Calculated properties

crystal & symmetry & functional & inverse screening length [Å⁻¹] \\
\hline
natroxalate (disodium oxalate) & - & a fit to the RPA's screening (on r2SCAN's bands) & 1.41 \\
Cu2ZnGeSe2S2 & Pmn2_1 & a fit to the RPA's screening (on r2SCAN's bands) & 1.25 \\
orthorhombic ZnSiN2 & Pna21 & a fit to the RPA's screening (on r2SCAN's bands) & 1.45 \\
Ag2MgSiTe4 & I-4 & a fit to the RPA's screening (on r2SCAN's bands) & 1.15 \\
MgSi2O5 & Pbam & a fit to the RPA's screening (on r2SCAN's bands) & 1.52 \\
caesium tungstate & Pnma & a fit to the RPA's screening (on r2SCAN's bands) & 1.29 \\
CuGeAsS & Pmn2_1 & a fit to the RPA's screening (on r2SCAN's bands) & 1.24 \\
lutetium carbodiimide & R-3c & a fit to the RPA's screening (on r2SCAN's bands) & 1.29 \\
Zn4BeS5 & I-4 & a fit to the RPA's screening (on r2SCAN's bands) & 1.29 \\
lutetium hafnate & C2/m & a fit to the RPA's screening (on r2SCAN's bands) & 1.37 \\
AlGeO3 & P-31m & a fit to the RPA's screening (on r2SCAN's bands) & 1.38 \\
Al2GeTe & I-42d & a fit to the RPA's screening (on r2SCAN's bands) & 1.14 \\